Computed values

(10-10)-oriented hexagonal Cu<sub>3</sub>Pa<sub>7</sub>O<sub>19</sub> surface (space group P6<sub>3</sub>/m, no. 176) / DFT (r2SCAN) / surface energy: 1.09 J/m²